DFT results

| crystal | space group | system | theory | remark | result |
|---|---|---|---|---|---|
| β-Si3N4(0001) with 6.0 OH and 6.0 NH per nm² | - | band of the rock of CH3 bonded to Si (mixed with the antisymmetric Si-C stretch of CH3 bonded to Si; the 2nd highest in wavenumber of 3 such; 2 modes per cell) at the reacting site after the step O-H* + SiMe3(NMe2) → O-SiMe3* + HNMe2, 1.5 nm² cell | rev-vdW-DF2 | not checked against measurements; the product may have lower forms | infrared intensity (per cell, field normal to the surface) 0.6 km/mol |
| F-modified AlN(0001) surface (3 F per 4 top Al) after exchanging 6.0 N per nm² for 3 F each | - | 1.00 nm² cell | r2SCAN+rVV10 | a rebuilt layer, which a real surface needn't reach; the polar slab has an unscreened field | number of broken back bonds in the cell 3 |
| α-quartz SiO2 | P3221 | Hf on Si's site next to interstitial Na, charge +1, atom: Hf with 4 O at 1.92 to 1.96 Å, part of the defect | r²SCAN | - | Bader charge of Hf (ground state) 2.60 e |
| unmodified RuAl (110) surface | - | ordered monolayer of the amine C18H39N (R-NH2 → RNH2*, R = octadecyl) | BEEF-vdW on rev-vdW-DF2 geometries | not checked against measurements; r2SCAN+rVV10's magnetism here may be an artefact; a small difference, which magnifies errors | reaction energy per added molecule (on going from 3.19 to 3.99 per nm², negative if favourable) -1.1 eV; reaction energy per added molecule (on going from 3.99 to 5.32 per nm², negative if favourable) -1.3 eV |
| reaction Ru(PhEt)(chd)* + O* → Ru(PhEt)* + cyclo[CH(O)CH2CH2CHCHCH]* on Ru(0001) precovered with 5.0 O per nm² | - | 1.59 nm² cell, PhEt: ethylbenzene, chd: 1,3-cyclohexadiene | r2SCAN+rVV10//rev-vdW-DF2 | the same calculation in rev-vdW-DF2 missed its lab check on clean surfaces' barriers; the barrier may be too high, as the path starts above the reactants' lowest state; the path may rise further; only an estimate, as no saddle converged | activation barrier from the separately adsorbed reactants 3.06 eV |
| substitutional nitrogen impurity (N_O) in an amorphous oxide of Ga and Zn in the atomic ratio 5:1 | - | at an O site originally bonded to Ga at 1.81 Å, Ga at 1.92 Å, Zn at 2.02 Å | HSE06 (relaxed in HSE06) | a learned potential made the glass; not checked against measurements, and a related check on crystals missed; one site in one model | reaction energy of filling the O vacancy (negative if favourable) (from ½N2, charge 0 when empty and -1 when filled, Fermi level at the conduction band minimum) -0.45 eV; reaction energy of filling the O vacancy (negative if favourable) (from ½N2, charge +2 when empty and -1 when filled, Fermi level at the conduction band minimum) -1.88 eV |
| amorphous In-Ga mixed oxide with a molar In-to-Ga ratio of 2:1 | - | O atom (bonded to 1 In and 2 Ga; 3.01 Å from the defect) at interstitial H (charge +1; as a hydroxyl; nearest metals Ga at 2.4 Å, In at 2.6 Å, Ga at 2.9 Å, In at 2.9 Å and In at 3.1 Å) | HSE06 on r2SCAN geometries | such values missed their lab check; a learned potential made the glass | quadrupole coupling C_Q of ¹⁷O 2.67 MHz |
| GaAs (F-43m) with Al on 1.56% of the Ga sites (3.4×10²⁰ cm⁻³) | - | periodic array of neutral dopants, at the undoped r2SCAN lattice, no spin-orbit coupling | r²SCAN | the same calculation in HSE06 missed its lab check | theoretical change in the band gap on doping (between the host-like band edges) 0.022 eV |
| added argon atom in amorphous Ti37Al27C36 | - | mean over cells, without zero-point energy | RPBE on rescaled r2SCAN geometries | not checked against measurements; a saddle's energy may be too low, if the glass itself settled; an unconverged hop may be higher; leaves out a cell with no converged saddle; for H in metallic glasses such barriers are mostly above the measured ones; a learned potential made the glass | activation energy of permeation (per atom, from Ar gas) 6.72 eV |
| ZrCl4 on GaN(10-10) with every surface Ga bonded to one F and every surface N bonded to one H | - | coverage 1.01 per nm², intact | ωB97M-V//r2SCAN+rVV10 | not checked against measurements; at best metastable, as a reacted form is lower in r2SCAN+rVV10 | adsorption energy (negative if bound) -1.78 eV |
| interstitial O near the interface of SiO2 with the polar 4H-SiC faces, (0001) and (000-1) | - | 7.2 Å into the 4H-SiC from interface 1, the Si face, (0001), of 4H-SiC against SiO2, bonded to 1 C + 2 Si at charge +2, bonded to 4 Si at charge -2 | HSE06 | one site in one model; a metastable level; this method missed its lab check | transition level above valence band of 4H-SiC (-1/-2) 0.91 eV; transition level below conduction band of 4H-SiC (-1/-2) 2.23 eV; transition level above valence band of amorphous SiO2 (-1/-2) 2.97 eV; transition level below conduction band of amorphous SiO2 (-1/-2) 4.50 eV |
| Ti5Si3 | P6_3/mcm | N_i center, most stable site, N next to 6 Ti, N taken from NH3 with release of H2 | RPBE on rescaled r2SCAN geometries | not checked against measurements | solution energy (without zero-point energy) -2.30 eV; solution energy (with zero-point energy from r2SCAN) -2.72 eV |
| the reaction Ni(Me-amd)2* + H* → Ni(Me-amd)* + HMe-amd* on Ni(111) | - | HMe-amd: N,N'-dimethylacetamidine, Me-amd: N,N'-dimethylacetamidinate | harmonic transition-state theory on RPBE//rev-vdW-DF2 | the saddle is only one stage's, and another may be higher; DFT didn't follow the whole path | log10 of the forward rate constant in s⁻¹ (200 °C, per site at unit coverages) 4.5; log10 of the forward rate constant in s⁻¹ (300 °C, per site at unit coverages) 6.5; log10 of the forward rate constant in s⁻¹ (400 °C, per site at unit coverages) 7.9; log10 of the backward rate constant in s⁻¹ (300 °C, per site at unit coverages) 4.1 |
| amorphous Ga-Zn mixed oxide with a molar Ga-to-Zn ratio of 2:1 | - | Ga atom (bonded to 4 O at 1.85 to 1.90 Å), defect-free, quenched sample 8 | LAK on r2SCAN geometries | such values missed their lab check; a learned potential made the glass | quadrupole coupling C_Q of ⁷¹Ga -15.8 MHz |
| cluster of 6 Mn atoms on a MoSe2 monolayer | - | unreacted with the surface | r2SCAN+rVV10 | this method missed its lab check; its magnetic state differs between methods; the flat form isn't level | energy of the heaped or upright form less the flat-lying form -0.64 eV |
| amorphous In-Ga-Zn-O (In:Ga:Zn = 1:2:1) | - | O atom (bonded to 2 Ga and 1 Zn; 3.90 Å from the defect) at an O vacancy (charge 0; the missing O was bonded to 2 In, 1 Ga and 1 Zn; nearest metals Zn at 1.7 Å, In at 2.1 Å, In at 2.1 Å, Ga at 2.5 Å and In at 3.3 Å) | r²SCAN | such values missed their lab check; a learned potential made the glass | quadrupole coupling C_Q of ¹⁷O 5.02 MHz; field-gradient asymmetry η 0.32 |
| cubic Y2O3 | - | Sr_Y center, on the 8a site with 6 O neighbours at a mean 2.28 Å, with the pure elements as reservoirs | HSE06 | a hybrid suits this metal reservoir poorly; not checked against measurements | formation energy with Fermi level at valence band top (charge +1) 4.30 eV |
| Cu(111)/wz-Al0.86B0.14N(0001)/Cu(111) heterostructure under short-circuit conditions | - | 8 cation planes thick, ordered alloy with zigzag chains of the rarer cation, fcc Cu strained to fit the film, abrupt single-domain model, planes counted from the interface that the polarization points away from | r2SCAN+rVV10 | not checked against measurements; the electrode is strained by up to 6.1% | mean cation Bader charge in cation plane 7 2.38 e; mean cation Bader charge in cation plane 8 2.21 e |
| amorphous In-Zn oxide (In:Zn = 2:1) | - | O atom (neighbours In at 2.08 Å (which has 6 O), In at 2.08 Å (6 O), In at 2.15 Å (6 O); 3.44 Å from the defect) at an O vacancy holding one H (charge +1; as H on metal; the missing O was bonded to 3 In; nearest metals In at 2.0 Å, In at 2.3 Å, In at 3.4 Å, In at 3.6 Å and In at 3.8 Å) | r²SCAN | such values missed their lab check; a learned potential made the glass | quadrupole coupling C_Q of ¹⁷O 4.40 MHz; field-gradient asymmetry η 0.66 |
| Cl on O's site in amorphous In-Ga-Zn oxide (In:Ga:Zn = 3:1:1) | - | - | DD-PBE0 | a learned potential made the glass; not checked against measurements; a lower hop is often missed; one hop doesn't show how mobile it is | standard deviation over sites of the lowest single-hop barrier (charge +1, Cl moves to another place) 0.88 eV |
| 4H-SiC | P6_3mc | Ir_Si center, 4H polytype, charge +1, on the Si site with 4 C at 1.88 to 1.89 Å, atom: Si with 4 C at 1.87 to 1.90 Å, 3.1 Å from the defect | r²SCAN | - | Bader charge of Si (ground state) 2.73 e; change in the Bader charge of Si (from the perfect crystal) -0.01 e |
| GaAs | F-43m | Bi on As's site at the As core of the perfect 60° dislocation, Burgers vector 1/2⟨110⟩, line along ⟨110⟩, glide plane (111), core structure: glide set, with a 5/7 ring and a single period, one defect per 16.0 Å of line | r²SCAN | this method missed its lab check in Si | binding energy to the dislocation (positive if they attract, charge 0) 0.56 eV |
| a shorted capacitor of wurtzite Al0.67Sc0.33N (0001) on Pt(111) and under W-ended WN(0001) | - | 8 cation planes thick, ordered alloy with zigzag chains of the rarer cation, fcc Pt and NiAs-type WN strained to fit the film, abrupt single-domain model, at the top electrode | PBEsol with a finer k-mesh on r2SCAN+rVV10 geometries | the same calculation in r2SCAN+rVV10 missed its lab check; includes any change in the interface's bonding | change in the electron barrier on polarization switching (pointing away from the electrode minus toward it) -0.66 eV |
| reaction of adsorbed NH3 with adsorbed Cl to give adsorbed NH2 and adsorbed HCl on Ir(111) pre-covered with 7.8 Cl atoms per nm² | - | 1.03 nm² cell | optB88-vdW//rev-vdW-DF2 | the same calculation in rev-vdW-DF2 missed its lab check on clean surfaces' barriers; the barrier may be too high, as the path starts above the reactants' lowest state; the layer rearranges into a higher form than its reference, and a lower one may exist; the search may have missed a lower arrangement of the layer; it binds differently on the clean surface | energy of the transition state less that on the clean surface, both relative to the gas 0.37 eV |